DFT results

When HfAuGa2 in P4/mmm is calculated with r2SCAN, the plasma energy ħω_p is 5.46 eV, the Fermi-surface rms average of vF is 7.80 ×10⁵ m/s, the ρλ is 13.8 ×10⁻¹⁶ Ω m², the minimum unscreened plasma frequency is 5.18 eV, the largest intraband plasma frequency is 5.97 eV and the ρλ along the most favorable axis is 11.3 ×10⁻¹⁶ Ω m². When TiFeAl in Pnma, orthorhombic is calculated with r2SCAN, the plasma energy ħω_p is 2.32 eV, the Fermi-surface rms average of vF is 2.55 ×10⁵ m/s, the ρλ is 26.7 ×10⁻¹⁶ Ω m², the minimum unscreened plasma frequency is 2.02 eV, the largest intraband plasma frequency is 2.56 eV and the ρλ along the most favorable axis is 22.8 ×10⁻¹⁶ Ω m².